formula  space group  case  theory  heat of solution of Ni [eV]  heat of solution of Ni at saturation [eV]  change of volume by one atom of Ni [Å³]
tetragonal Nb3B2  P4/mbm  dilute Ni dopant  r²SCAN  0.68  1.14  6.8